RPBE at r2SCAN's lattice predicts that Ga on Si's site next to interstitial F in diamond cubic Si (Fd-3m) (charge 0, C1 symmetry) has a bond length F-Si (at the defect, 64-site cell, one k-point) of 1.683 Å.